Calculated properties

Crystal & Space group & Method & Formation energy per atom [eV atom⁻¹] \\
\hline
BaPtGa & P4/nmm & r2SCAN & -0.80 \\
intermetallic Mo$_3$W$_3$Ir$_4$Ni$_2$ & Imm2 & MACE-MPA-0 (machine-learned potential) & -0.06 \\